DFT results

revPBE run on orthorhombic ordered SnS0.5Se0.5 (Pmm2, orthorhombic), with the lattice vectors of Pb2SSe (remark: doubtful: the gap is so narrow that the bands may be crossed or inverted) finished: theoretical Eg (direct) = 0.110 eV
PBE run on YInN2 (R-3m) finished: electron effective mass m* = 0.17 mₑ
PBEsol run on cubic BaSnO3 (Pm-3m), +1.5% uniaxial strain along [110], other dimensions held finished: E_strain = 2.548 meV per atom, σ_uniaxial (tensile > 0) = 4.049 GPa
PBEsol run on InGaAl4N6 (Cm), -1.6% biaxial strain in the (100) plane finished: electron effective mass m* = 0.26 mₑ
PBEsol run on hexagonal AuCuSn2 (P-6m2, hexagonal) finished: a-axis length = 4.231 Å, unit-cell parameter c = 10.51 Å, ρ = 10.15 g cm⁻³, mean nearest-neighbour distance = 2.637 Å, minimum distance from Au to its nearest neighbors = 2.615 Å, maximum distance from Au to its first-shell neighbors = 2.841 Å
PBEsol run on tetragonal ordered Sc0.25In0.25Al0.5N (I-4, tetragonal), -3% biaxial (001) strain at constant perpendicular cell length finished: lowest zone-centre optic mode frequency (negative when imaginary) = 177.6 cm⁻¹, relative permittivity εr (electronic contribution, averaged over directions) = 5.886, isotropically averaged refractive index n(λ → ∞) = 2.426, optical birefringence (extraordinary minus ordinary) = -0.052
SevenNet-0 (machine-learned potential) run on cubic EuPdCdCu (F-43m, cubic) finished: mean atomic volume = 20.6 A^3/atom
PET-OMat-S (machine-learned potential) run on monoclinic Ti3V3C2N4 (C2/m, monoclinic), +2.4% (001) biaxial strain finished: mean atomic volume = 9.7 A^3/atom
PET-OMat-S+D3(BJ) (machine-learned potential) run on 1T-SnSe2 (P-3m1) finished: bulk modulus B0 = 36 GPa
PBEsol run on monoclinic CoAgAlAs (Pm, monoclinic), -2.25% (001) biaxial strain finished: electronic density of states near the Fermi level (within about 0.2 eV) = 0.544 states/eV per atom
LDA run on alpha-elemental tin, +1% (001) biaxial strain finished: electronic density of states near the Fermi level (within about 0.2 eV) = 0.085 states/eV per atom
PBE run on orthorhombic Li3SnC2 (Imm2, orthorhombic), pressure: 2 GPa finished: a-axis length = 4.063 Å, unit cell dimension b = 5.553 Å, unit-cell parameter c = 17.19 Å, ρ = 2.801 g cm⁻³, mean nearest-neighbour distance = 1.924 Å, minimum distance from Li to its nearest neighbors = 2.054 Å